Computed values

| compound | symmetry | system | functional | remark | result |
|---|---|---|---|---|---|
| ZnInSn(110) surface | F-43m, No. 216 | thickness t = 13.9 Å | MACE-MPA-0 (machine-learned potential) | - | surface energy 0.37 J/m^2 |
| HfZrSi4C6 | Cm | - | r²SCAN | - | incompressibility 192 GPa |
| Ta3Nb4C2N5 | P3m1, No. 156 | - | vdW-DF3-opt2 | - | D(E) averaged from about 0.4 eV below to about 0.4 eV above EF 0.374 states/eV per atom |
| Ga3AlP2Sb2(11-20) surface | R3m, No. 160 | thickness t = 8.2 Å | HSE | doubtful: it includes the strain energy of another functional's geometry | surface energy 0.52 J/m^2 |
| AlGaSbAs | Cmmm | - | GGA-PBEsol | - | ω_max(Γ) of the simulation cell 360.4 cm⁻¹; energy of mixing ΔE_mix (reference states: Al2SbAs and Ga2SbAs, both in space group Cmmm) 7.676 meV/atom |
| Sn6SiGe7 | R3m, No. 160 | - | HSE | - | E_form 0.09 eV per atom |
| Zn6S3Se2Te | P3m1, No. 156 | neutral Te_Zn center (site 4 of 6), 36-atom supercell | HSE | - | average displacement of first-nearest-neighbor atoms away from the defect site 0.310 Å; largest displacement magnitude among host-lattice atoms 0.476 Å |
| Pt5Se6Te4 | P-3m1 | Nb substituting for Pt (next to 3 Se and 3 Te), 1 in 20 | HSE06+D3(BJ) | doubtful: it includes the strain energy of another functional's geometry | substitution energy E_sub 0.60 eV |
| Cu2ZnSnO4 | C2/m, No. 12 | neutral Zn_Sn center, 32-atom supercell | r²SCAN+D3(BJ) | - | total magnetic moment per cell 2 μ_B; max. atomic spin moment ms 0.227 μ_B |
| V2Pd3Au3 | Fmmm, No. 69 | - | HSE | doubtful: it includes the strain energy of another functional's geometry | E_form -0.40 eV per atom |
| Sr2Zn4GaSn3 | P-4m2, No. 115 | Sb_Sn center (4-fold site), 1 out of 12 | HSE | doubtful: it includes the strain energy of another functional's geometry | substitution energy E_sub -0.15 eV |
| YSc2Zn | P4mm, No. 99 | neutral V_Zn center, 32-atom supercell | r²SCAN | - | D(E) averaged from about 0.4 eV below to about 0.4 eV above EF 1.341 states/eV per atom |
| Ru3NiAl6 | Amm2, No. 38 | neutral V_Al center (site 2 of 6), 30-atom supercell, elemental reference states | r²SCAN-L | doubtful: it includes the strain energy of another functional's geometry | formation enthalpy 1.98 eV |
| Sc2SnN(11-20) surface | P63/mmc, No. 194 | thickness t = 8.2 Å | MS0 | doubtful: it includes the strain energy of another functional's geometry | surface energy 1.55 J/m^2 |
| Co4PdNi | P-6m2, No. 187 | - | EAM (force field) | - | lowest q = 0 optical phonon frequency ν_opt (minus sign if imaginary) 56.96 cm⁻¹ |
| PtCu4Ga(10-10) surface | P-3m1, No. 164 | thickness t = 10.8 Å | AM05 | - | calculated bandgap energy 0.00 eV |
| TaSnSSe3 | P3m1, No. 156 | Bi_S center, 1 out of 4 | r²SCAN-L | - | D(E) averaged from about 0.4 eV below to about 0.4 eV above EF 0.323 states/eV per atom |
| Rh (metallic rhodium) | R-3m, No. 166 | (0001) facet, thickness t = 19.6 Å | GGA-PBEsol | - | D(E) averaged from about 0.2 eV below to about 0.2 eV above EF 1.604 states/eV per atom |
| Ti3VPdSi3 | Pm, No. 6 | neutral v_Pd center, 32-atom supercell | r²SCAN | - | D(E) averaged from about 0.4 eV below to about 0.4 eV above EF 0.732 states/eV per atom |
| CaLaNiCu | Amm2 | (010) surface, 3.9 Å film | GGA-PBEsol | - | surface energy 0.93 J/m^2 |
| Co (cobalt metal) | Fm-3m, No. 225 | W_Co center, 1 out of 27 | MS0 | - | D(E) averaged from about 0.4 eV below to about 0.4 eV above EF 0.674 states/eV per atom; spin polarization around the Fermi energy -30.94 %; max. atomic spin moment ms 1.727 μ_B |
| Y2N(10-11) surface | R-3m, No. 166 | thickness t = 8.9 Å | r²SCAN | - | D(E) averaged from about 0.2 eV below to about 0.2 eV above EF 0.936 states/eV per atom |
| Ta2WN3 | P-6m2, No. 187 | neutral V_W center, 24-atom supercell, elemental reference states | SevenNet-l3i5 (machine-learned potential) | - | formation enthalpy -0.14 eV |
| Sr2CaRuO6 | Fm-3m | - | HSE | not the ground state | net spin moment 0.20 μ_B/atom |
| Nb4Sn3(101) surface | I4/mmm, No. 139 | thickness t = 7.0 Å | HISS | - | D(E) averaged from about 0.2 eV below to about 0.2 eV above EF 0.421 states/eV per atom |
| CaRh2GaSi | P4/nmm, No. 129 | Tl_Ga center, 1 out of 6 | HSE | doubtful: it includes the strain energy of another functional's geometry | substitution energy E_sub 1.44 eV |
| Sr2AgZn(110) surface | P4/mmm, No. 123 | thickness t = 8.2 Å | GGA-PBEsol | - | work function 2.77 eV |
| Cd3HgS2Te2(11-20) surface | P3m1, No. 156 | thickness t = 6.5 Å | HSE | - | surface energy 0.20 J/m^2 |
| Y2RhSi2 | - | (100) thin film, thickness ≈ 13 Å, indices referred to the ordered cell, Sc substituted for the outermost Y | AM05 | - | D(E) averaged from about 0.2 eV below to about 0.2 eV above EF 0.681 states/eV per atom |
| Nb3Te2 | I4/mmm, No. 139 | atomically thin sheet, 1-layer-thick film | r²SCAN+D3(BJ) | - | E_form -0.32 eV per atom |
| SrNi2Al9 | P6/mmm, No. 191 | neutral V_Al center (10-fold site), 24-atom supercell | rSCAN | - | D(E) averaged from about 0.4 eV below to about 0.4 eV above EF 0.256 states/eV per atom |
| Ti2NiAs(001) surface | P21/m, No. 11 | thickness t = 13.1 Å | HSE | - | work function 3.38 eV |